Simulation summary

B3 aluminium phosphide, +1% biaxial strain in the (110) plane by DFT (LDA) → volume 20.4 Å³ per atom
tetragonal K2SnCl6 (P4/mnc), +3% uniaxial strain along [001] by DFT (LDA) → mean electron effective mass 0.57 electron masses